PtPdS₄, nanosheet by rev-vdW-DF2 => electron effective mass 0.43 m_e
LaAgO₂ (space group P6̄m2, hexagonal), -4.5% biaxial strain in the (0001) plane by PET-OMat-S (machine-learned potential) => volume 17.3 Å³/atom
CuInAg (space group I4mm) by rSCAN => calculated band gap 0.00 eV
orthorhombic BaCl2 (space group Pnma) by DFT-LDA (remark: doubtful: it includes the strain energy of another functional's geometry) => energy relative to the P-62m structure -1.13 meV/atom
PtPdCo2 (space group Pmmm) by DFT-LDA => density of states within about 0.2 eV of the Fermi level 1.280 states/eV per atom, mean Fermi velocity 2.884 10⁵ m/s, spin polarisation near the Fermi level -70.58 %, largest spin moment on one atom 1.882 μB
VGeSi (space group Fdd2) by AM05 => formation energy -0.39 eV/atom
PtPdNi2Si4 (space group Pm), -2% biaxial strain in the (010) plane by PW91 => density of states within about 0.2 eV of the Fermi level 0.333 states/eV per atom, energy relative to the unstrained cell 5.926 meV/atom, mean in-plane stress, positive in tension -3.233 GPa
CsCdF₂I (space group Pmmm, orthorhombic) by DFT (PBEsol) => hole mass (harmonic mean over directions) 0.704 m_e
PbAl₂TiO₆ (space group P4/mmm, tetragonal), at 10 GPa by DFT (PBE) => volume 9.8 Å³/atom
Mg2AsCl (space group P3m1), +2.4% biaxial strain in the (0001) plane by DFT (PBEsol) => lattice constant a 4.129 Å, lattice constant c 6.414 Å, density 2.788 g/cm³, mean distance to the nearest neighbour 2.547 Å, shortest distance from As to its first shell of neighbours 2.620 Å, longest distance from As to its first shell of neighbours 2.712 Å
ZrS₂ (space group P3̄m1, trigonal), -1.5% biaxial strain in the (0001) plane, other dimensions held by PET-OMat-S+D3(BJ) (machine-learned potential) => energy relative to the unstrained cell 4.602 meV/atom, mean in-plane stress, positive in tension -2.367 GPa
CsTlI₃ (space group Pm3̄m, cubic) by PBE+D3(BJ) => volume 47.1 Å³/atom
KPtS₆I (space group P312, trigonal), +1.5% biaxial strain in the (10-10) plane, other dimensions held by DFT (PBEsol) => mean distance to the nearest neighbour 2.466 Å, shortest distance from Pt to its first shell of neighbours 2.349 Å, longest distance from Pt to its first shell of neighbours 2.353 Å
Ti₃HfCN₃ (space group R3m, rhombohedral) by DFT (PBEsol) => volume 10.0 Å³/atom
PbZn₃Se₂Te₂ (space group Cm, monoclinic), +1.2% biaxial strain in the (010) plane by DFT (PBEsol) => longest distance from Se to its first shell of neighbours 2.473 Å, strain normal to the (010) plane -0.926 %
Lu₃Si₂F (space group P4̄m2, tetragonal) by PET-MAD-S 1.6 (machine-learned potential) (remark: doubtful: it relaxed to a cell whose proportions differ from the given one's by over 8%; without LO-TO splitting) => highest zone-center phonon 360 cm-1